DFT results

With Boltzmann equation in r²SCAN, we obtain for TiMoN2 [P6_3/mmc, no. 194] (temperature: 300) (remark: without scattering by electrons; metallic, and in good metals electrons carry most of the heat; the lattice part leaves out scattering by electrons, so may be too high) a mean lattice thermal conductivity in r2SCAN at 300 K of 7.05 W/(m K), a lattice thermal conductivity in its worst direction at 300 K by the Boltzmann equation in r2SCAN of 5.57 W/(m K) and a ratio of the best direction's lattice thermal conductivity to the worst's at 300 K by the Boltzmann equation in r2SCAN of 1.40.